rVV10 run on ordered TiS1.5Se0.5, 2D slab finished: work function φ = 5.71 eV
PBE+D3(BJ) run on ordered GeS1.5Te0.5 (P3m1, no. 156) finished: N(E) within ~0.2 eV of EF = 0.378 states/eV per atom